{"compound": "α-cristobalite SiO₂(101) with 4.9 F per nm², after adding 3.7 HF per nm²", "system": "recoil ejection of OSiF2(OH) from the surface, OSiF₂(OH) with 1 O-Si bond to the surface given a translational kick straight out along the normal, its O starting 2.60 Å under the highest atom, in a 1.63 nm² cell at 0 K", "method": "PBEsol on r2SCAN geometries", "remark": "not checked against measurements", "ΔE for removal of neutral OSiF₂(OH) to infinity (all atoms frozen) [eV]": 7.02}
{"compound": "reconstructed variant of F-bearing amorphous HfO₂", "system": "recoil ejection of F from the surface, F atom 1.66 Å below the topmost atom, with 2 F-Hf bonds to the surface, recoil along the outward surface normal, 1.19 nm² cell, 0 K", "method": "PBEsol on r2SCAN geometries", "remark": "not checked against measurements; a learned potential made the glass", "ΔE for removal of neutral F to infinity (all atoms frozen) [eV]": 7.79}